Q: What does DFT-LDA give for Mn5PtNi4 (space group P4/mmm, no. 123) (remark: doubtful: it includes the strain energy of another functional's geometry)?
A: The E_f is 0.20 eV per atom.

Q: What does DFT (PBEsol) give for titanium nitride fluoride (space group F-43m, no. 216)?
A: The E_f is -1.93 eV per atom.

Q: What does PET-OMat-S (machine-learned potential) give for Pd2Ge (space group Pnma, no. 62)?
A: The E_f is -0.52 eV per atom.

Task: estimate the PET-OMat-S (machine-learned potential) result for ZrNiSi4 (space group R-3m).
Answer: E_f -0.40 eV per atom

Q: What does PET-MAD-S 1.6+D3(BJ) (machine-learned potential) give for Al3V3N8 (space group R-3m, no. 166)?
A: The E_f is -1.04 eV per atom.

Task: estimate the r2SCAN meta-GGA result for GaAlPAs (space group R3m).
Answer: E_f -0.57 eV per atom

Q: What does SevenNet-0 (machine-learned potential) give for RuRhBr6 (space group P-31m) (remark: doubtful: it includes the strain energy of another functional's geometry)?
A: The E_f is -0.48 eV per atom.

Task: estimate the MACE-MPA-0+D3(BJ) (machine-learned potential) result for InScZnO4 (space group R3m, no. 160).
Answer: E_f -2.38 eV per atom